ordered KSbSe$_{0.5}$Te$_{1.5}$ (space group P1), $\mathrm{V_{Sb}}^{×}$ defect (site 1 of 2), relative to the pure elements, supercell of 32 atoms by DFT (PBEsol) => ΔE$_{f}$ 1.74 eV
Au$_{3}$Sn$_{4}$, (100)-cut slab, thickness ≈ 8 Å, indices referred to the ordered cell, Ge substituted for the outermost Sn by HSE06 hybrid DFT (remark: doubtful) => density of states within about 0.2 eV of the Fermi energy 0.255 states/eV per atom
Rh$_{2}$Pd$_{3}$, (0001)-cut slab, film thickness ~11 Å, {111}-oriented with respect to the parent cubic axes, Co in place of the outermost Rh by HISS => magnetic moment per atom 1.06 Bohr magnetons per atom
Pt$_{12}$Ni$_{3}$Cu (space group P4/mmm) by r2SCAN meta-GGA => density of states within about 0.4 eV of the Fermi energy 1.095 states/eV per atom, spin polarization near the Fermi level -33.58 %, largest atomic spin magnetic moment 0.969 μ_B